* La$_4$CSe$_3$ (P2/c), neutral selenium-on-carbon antisite defect (SeC), 32-atom cell, from the pure elements: r2SCAN+D3(BJ)-ATM (remark: doubtful: it includes the strain energy of another functional's geometry) formation energy -3.86 eV
* InBSb$_2$ (P3m1): DFT-r2SCAN D(E) averaged from about 0.2 eV below to about 0.2 eV above E$_F$ 0.203 states/eV per atom, Fermi-surface average of v$_F$ 4.392 10⁵ m/s
* Cd$_2$Hg$_3$Zn$_2$Te$_7$ (P1), gold substituting for mercury (AuHg) (site 3 of 3), 1 in 6: optB88-vdW (remark: doubtful: it includes the strain energy of another functional's geometry) substitution energy E$_{sub}$ 0.64 eV
* Ag$_2$HgGeS$_3$Te (Cm): DFT-HSE06 computed band gap E$_g$ 0.87 eV
* Ca$_3$MgTi$_4$O$_{12}$ (Pm): DFT-PBEsol (remark: doubtful: the cell and its end members may not have kept one structure) mixing enthalpy with respect to Pnma CaTiO$_3$ and Pnma MgTiO$_3$ 13.49 meV atom⁻¹
* Zr$_4$RhGe (I422): DFT-HSE06 computed band gap E$_g$ 0.00 eV
* RuRh$_2$Pt(100) surface (I$\bar{4}$m2), 3.8 Å film: DFT-r2SCAN electron work function 5.31 eV
* SbAsAg$_2$Se$_4$ (P2/m): DFT-r2SCAN density 6.671 g/cm³, average nearest-neighbor distance ⟨d$_{NN}$⟩ 2.799 Å, avg. distance from Sb to its 6 NNs 2.859 Å, avg. distance from As to its 6 NNs 2.771 Å
* Al2CO (I-42d), F substituting for O, 1 in 8: MS2 (remark: doubtful) total spin moment per cell 0.185 μB, largest on-site spin moment 0.004 μB
* Cd$_4$HgS$_4$Se(010) surface (Imm2), 8.3 Å film: DFT-r2SCAN computed minimum direct band gap 1.480 eV
* Cd$_3$Se$_2$Te(010) surface (Imm2), 19.8 Å film: HISS computed band gap E$_g$ 1.92 eV
* PtNi$_2$(010) surface (C2/m), 3.7 Å film: DFT-r2SCAN D(E) averaged from about 0.2 eV below to about 0.2 eV above E$_F$ 1.220 states/eV per atom, near-E$_F$ spin polarization -72.79 %, largest on-site spin moment 0.982 μB
* Y4ScSe4 (I4/m), (110) surface, 18.5 Å film: SCAN+rVV10 (remark: doubtful: it includes the strain energy of another functional's geometry) surface formation energy 0.94 J m-2
* LaTlSeTe(11$\bar{2}$0) surface (R3m), 11.2 Å film: DFT-PBEsol electron affinity 3.13 eV
* WMo$_2$S$_3$Se$_3$ (P3m1), neutral sulfur-on-molybdenum antisite defect (SMo) (next to 3 S and 3 Se), 36-atom cell: DFT (LDA) (remark: doubtful) total spin moment per cell 0.500 μB, largest on-site spin moment 0.072 μB
* Zr$_3$GeO$_8$ (I$\bar{4}$2m), titanium substituting for zirconium (TiZr) (8-fold site), 1 in 12: DFT-PBEsol substitution energy E$_{sub}$ 2.22 eV
* W$_7$Ni$_6$ (R$\bar{3}$m): DFT-PBEsol mean atomic volume 13.0 A^3/atom
* Ba$_2$Zn, (110)-cut slab, about 12 Å thick: DFT-r2SCAN electron work function 2.40 eV
* SrCaI4 (P2/m), sheet, 2 layers: rev-vdW-DF2 electron affinity 2.98 eV
* RuIr$_3$Co, (001)-cut slab, about 10 Å thick (on the ordered crystal's own axes), with Cu for the outermost Ir: DFT-r2SCAN magnetization M 0.67 Bohr magnetons per atom
* Hg2Zn3S3Te2 (Cm): DFT-HSE06 density 6.159 g/cm³, average nearest-neighbor distance ⟨d$_{NN}$⟩ 2.457 Å, a-axis length 13.83 Å, unit-cell parameter b 4.162 Å, lattice parameter c 10.25 Å, angle between the a and c axes of the conventional cell 119.9 degrees
* Sc$_2$ZrCoCu$_2$Al$_3$ (Amm2): DFT-PBEsol D(E) averaged from about 0.4 eV below to about 0.4 eV above E$_F$ 0.864 states/eV per atom
* VOF$_2$ (Cc): DFT (LDA) largest on-site spin moment 1.120 μB
* MnPdO$_4$ (C2/m), isolated sheet, 2 layers: rVV10 (remark: not the ground state) cleavage energy E$_{cl}$ 0.46 J m-2